DFT results

Calculations on LuFeC in P4₂/mmc, No. 131 (element: C, hole: whole) with r2SCAN, with a whole hole yield a cross-section at the first peak of the C K edge with a whole hole of 1.500 Mb.